non-crystalline Ga-Zn oxide of metal composition Ga:Zn = 2:1, Ga atom (bonded to 4 O; 3.59 Å from the defect) at interstitial H (charge -1; as a hydroxyl; nearest metals Ga at 2.5 Å, Ga at 2.5 Å, Zn at 2.6 Å, Zn at 2.7 Å and Ga at 3.1 Å) / r²SCAN (remark: not checked against measurements; a learned potential made the glass; metals trap two of the electrons, and in HSE06 such forms are almost never as stable as charge +1; includes a lasting rearrangement of the glass; without the cell's charged background, about 0.2 eV higher per unit of positive charge; with the core hole its sign may differ) / initial-state ΔBE(Ga 1s) vs. the Ga mean in the defect-free film -0.17 eV / defect-induced initial-state shift in the Ga 1s binding energy of the same atom 0.04 eV
bare Si(100) in the p(2×2) buckled-dimer reconstruction, Cl atom (bonded to Si of the surface) of reacted ClF3 (split into Cl (on Si) and 3 × F (on Si)), coverage 0.85 per nm² / r2SCAN on r2SCAN+rVV10 geometries (remark: other products may be lower) / ground-state QTAIM charge of Cl -0.74 e / final-state partial charge on Cl from Bader analysis, including the charge of the core hole -0.01 e / core-hole-induced increase in the adsorbate's Bader electron count (overestimates CT) 0.25
interstitial H near the interface of amorphous Al2O3 on amorphous InGa3Zn2O8, 5.7 Å into the amorphous Al2O3 from interface 2, bonded to 1 O at charge +1, bonded to 2 Al at charge -1 / HSE (remark: one site in one model) / integrated spin density in charge state 0 1 μ_B / Q(H) from IAO analysis, charge state 0 0.07 e / highest Hirshfeld atomic spin density, on H, q = 0 0.62 μ_B
InGaZnO₄ (amorphous), H atom (of a hydroxyl; nearest O at 1.000 and 1.61 Å; its O has Ga at 1.96 Å (which has 5 O), Zn at 2.07 Å (5 O), In at 2.55 Å (5 O)) at interstitial H (charge -1; as a hydroxyl; nearest metals Ga at 2.6 Å, Zn at 2.6 Å, Zn at 2.8 Å, In at 2.9 Å and In at 3.1 Å) / r²SCAN (remark: such values missed their lab check, which had only other elements; a learned potential made the glass; metals trap two of the electrons, and in HSE06 such forms are almost never as stable as charge +1) / ²H quadrupole coupling constant C_Q 0.188 MHz / electric-field-gradient (EFG) asymmetry η 0.02
gas-phase ion-pair formation e⁻ + Ge(O)Me2 → GeMe2⁺ + O⁻ + e⁻ / PBE0-D3(BJ)//ωB97X-D3(BJ) (remark: not checked against measurements) / reaction threshold energy from thermochemistry at 0 K 11.05 eV
gaseous AlF(OH)⁻, singlet, anion of: fluoro(hydroxo)aluminium / ωB97X-D3(BJ) / zero-point vibrational energy (ZPVE) 0.405 eV
tetragonal (P42/nmc) Hf0.5Zr0.5O2 with Ge on 6.25% of the cation sites, clamped to the polar phase's (111) plane at +1% biaxial strain, in its own lowest orientation, one quasi-random Hf15Zr15Ge2O64 cell / DFT-LDA (remark: not checked against measurements; the tetragonal cell is distorted, and is tetragonal only on average) / minimum pseudocubic lattice parameter 5.012 Å / intermediate pseudo-cubic cell parameter 5.038 Å / longest cell edge in the pseudocubic setting 5.144 Å
ordered Hf₀.₅Zr₀.₅O₂ (space group Pc), complex formed by an Al atom occupying a Zr lattice site and H at an interstitial site, polar orthorhombic phase, Hf and Zr in alternate (001) planes, charge 0, C1 symmetry, local vibrational mode: the highest of 2 found about its light atoms, mainly a stretch of O-H / HSE06 at r2SCAN's lattice (remark: further local modes may be missing; rough, as the stretch pulls hard on its neighbours) / wave number within the harmonic approximation 3564 cm⁻¹
dried amorphous SiO₂ with 1.4 × 10¹⁴ free OH/cm² and strained, exposed surface Si, reaction O-H* + HfCl4 → O-HfCl3* + HCl at a full inhibitor layer of aniline (bound by aniline → C6H6N* + H*; 1.4 per nm²), less one molecule per cell,, 1.45 nm² cell / optB88-vdW//r2SCAN+rVV10 (remark: not checked against measurements; one patch of a glass that a learned potential made; the slab has a lower form) / transition-state level, with the zero of energy at the separated reactants -0.21 eV / reaction barrier from the adsorbed state 1.15 eV / shift of the transition-state energy by the inhibitor, inhibited less uninhibited surface, each at its best site 0.21 eV / reaction energy to the adsorbed products, relative to the separated reactants -0.80 eV / net reaction energy with reactants and products at infinite separation -0.26 eV
monoclinic (P21/c) ZrO2 with Si on 6.25% of the cation sites, stress-free, one quasi-random Zr30Si2O64 cell / DFT-LDA (remark: not checked against measurements) / average high-frequency dielectric constant ε_∞ 5.16
inward hopping of N atoms at the IrAl(110) surface with Al/Ir termination, 2.0 N atoms/nm², from its most stable site up to 2.15 Å deep to that 2.15 to 4.3 Å deep / rev-vdW-DF2 + harmonic transition-state theory (remark: not checked against measurements) / log₁₀[k(200 °C)/s⁻¹] 0.4 / log₁₀[k(300 °C)/s⁻¹] 2.6 / log₁₀[k(400 °C)/s⁻¹] 4.2
an O vacancy with added H and OH near the interface of HfO2/SiO2 on Si0.75Ge0.25(001) strained to Si, 0.1 Å into the amorphous SiO2 from interface 1, the upper (001) face of Si0.75Ge0.25 against SiO2 / HSE (remark: one site in one model) / integrated spin density in charge state 0 0.00 μ_B
the aqueous cleavage of the B-O bond of B(OH)2-OSi(OH)3 (a cluster model of borosilicate glass) by water (helped by H2SO4), 3 further explicit waters, etchant at 1 mol/L, its parts already together, associative path / ωB97M-V/C-PCM//B3LYP-D4 (remark: this method missed its lab check) / Gibbs free energy of the reactant complex relative to the separated reactants at 25 °C 19.5 kJ mol⁻¹ / relative Gibbs energy of TS1 (B-O formation, 25 °C, separated reactants taken as zero) 50.6 kJ mol⁻¹ / ΔG for forming the first intermediate, an adduct, from the separate reactants at 25 °C 28.8 kJ mol⁻¹ / relative Gibbs energy of the adduct INT2 (25 °C, separated reactants as zero) 62.5 kJ mol⁻¹ / Gibbs energy ΔG of the B–O bond-breaking transition state TS3 at 25 °C referenced to infinitely separated reactants 64.8 kJ mol⁻¹ / ΔG of the product complex vs. separated reactants (25 °C) 15.7 kJ mol⁻¹
isolated neutral Cu–Cd atom pair, lowest electronic state found, relative to the separate atoms / scalar-relativistic ωB97M-V (remark: not checked against measurements) / E_int at R = 1.3 Å 40.97 eV / E_int at R = 1.4 Å 26.06 eV / E_int at R = 1.5 Å 16.52 eV / E_int at R = 1.6 Å 10.37 eV / E_int at R = 1.8 Å 3.786 eV / E_int at R = 2 Å 1.016 eV
a-Ta₂O₅ with a surface OH coverage of 4.7 per nm², MoO2Cl2 adsorbed on a full inhibitor layer of butylphosphonic acid (bound by BuPO3H2 + OH* → PC4H10O3* + H2O; 4.7 per nm²), less one molecule per cell,, 1.27 nm² cell / transition-state theory on ωB97M-V//r2SCAN+rVV10 (remark: not checked against measurements; one patch of a glass that a learned potential made; the reference layer relaxed to a lower form; the slab has a lower form; with estimated vibrations) / Arrhenius activation energy for molecular desorption (400 °C) 1.28 eV / log10 of the molecular desorption rate constant in s⁻¹ at 250 °C 5.5 / log10 of the molecular desorption rate constant in s⁻¹ at 400 °C 8.3 / log10 of the molecular desorption rate constant in s⁻¹ at 550 °C 10.0
SiC (space group P6₃mc), Al on C's site at the single Shockley stacking fault (3,1) on (0001), 4H polytype, Zhdanov numbers counted towards the Si face, charge -1 / r2SCAN (VASP) (remark: not checked against measurements; uncertain by about 0.005 eV from the potential step across the fault) / energy change on moving the guest from a bulk cubic site on its lower-energy side of the polar fault to the site nearest the fault plane (negative if bound) -0.092 eV
amorphous HfO₂ surface at a coverage of 6.7 OH per nm², I atom (bonded to C, and to Hf of the surface) of intact adsorbed EtI, coverage 0.84 per nm² / r2SCAN ΔSCF on r2SCAN+rVV10 geometries (remark: its lab check passed, but had no case like this; one small patch, and a learned potential made the glass) / I 3d5/2 binding energy (referenced to the vacuum level of the adsorbate-free surface, calibrated to one measured line) 625.38 eV
La-doped antipolar orthorhombic Pbca Hf₀.₅Zr₀.₅O₂ with 6.25% La on the cation sites and 1.56% charge-compensating O vacancies on the O sites, clamped to the polar phase's (111) plane at +2% biaxial strain, in its own lowest orientation, one quasi-random Hf15Zr15La2O63 cell / r2SCAN+rVV10 (remark: not checked against measurements) / relative energy (polar Pca2_1 film = 0) -9.8 meV per formula unit
additional beryllium atom in the amorphous Ti₄₂C₁₇N₄₁ matrix, relaxed from the largest voids, mean over sites / PBEsol on r2SCAN geometries (remark: not checked against measurements; a learned potential made the glass) / solution energy relative to bulk Be -0.77 eV
the reaction CH2CH* → CH2C* + H* on Ir(211) / optB88-vdW//rev-vdW-DF2 (remark: the same calculation in rev-vdW-DF2 missed its lab check) / intrinsic activation energy of the surface step, from the adsorbed reactant 0.65 eV
SiO₂ on polar 4H-SiC surfaces, O atom (bonded to 1 H at 0.96 Å and 1 Si at 1.60 Å with an angle of 120°; 3.9 Å from the defect's centre; 3.4 Å into the amorphous SiO2 from the interface at the Si face (0001) of 4H-SiC) at interstitial H (charge -1; 4.7 Å into the amorphous SiO2 from the interface at the C face (000-1) of 4H-SiC) in a stack / HSE06 ΔSCF (remark: atoms' shifts narrowly missed their lab check; one small model of the interface) / O 1s chemical shift from the average binding energy in the bulk-like region of the amorphous SiO₂ in the absence of the defect -1.02 eV
N on Si's site in free-standing monolayer WSi2N4 / r2SCAN+rVV10 (remark: not checked against measurements) / formation energy when neutral (from N2 gas and diamond-structure Si) 9.54 eV
amorphous 1:1:2 indium-gallium-zinc oxide, O atom (bonded to 1 In and 2 Ga; 2.96 Å from the defect) at interstitial H (charge -1; as a hydroxyl; nearest metals Zn at 2.4 Å, Zn at 2.5 Å, Zn at 2.6 Å, In at 2.8 Å and Zn at 3.1 Å) / LAK on r2SCAN geometries (remark: such values missed their lab check; a learned potential made the glass; it may ionize in a larger cell; metals trap two of the electrons, and in HSE06 such forms are almost never as stable as charge +1) / C_Q(¹⁷O) 5.09 MHz
TaRhTe₄ (space group Pmn2₁), r2SCAN structure, axes a < b < c / r2SCAN + SOC (remark: without dispersion, so weakly bound layers or chains may lie too far apart; its Fermi surface is small, so slight doping could change this greatly) / resistivity–mean free path product for transport along a, constant-λ approximation 128 ×10⁻¹⁶ Ω m² / ρ₀λ product along b (constant mean free path approximation) 932 ×10⁻¹⁶ Ω m² / ρ₀λ product along c (constant mean free path approximation) 520 ×10⁻¹⁶ Ω m² / ρ×λ figure of merit (constant mean free path, from the isotropic average of the conductivity tensor) 277 ×10⁻¹⁶ Ω m²